Computed values

DFT (r2SCAN) gives ordered In0.125Ga0.875As (1 1 0) (F-43m) (InGa3As4 termination above Ga4As4, from the bulk band edges) an ionization potential (IP) of 5.05 eV.
DFT (r2SCAN) gives BiGa2S4 (1 0 0) (P4/nnc) (2 S termination above BiGa2, from the bulk band edges) an ionization potential (IP) of 6.77 eV.